At the r²SCAN level, La2AsN (P4/mmm) shows an energy of mixing from LaN and LaAs in the Fm-3m structure of 393.0 meV/atom.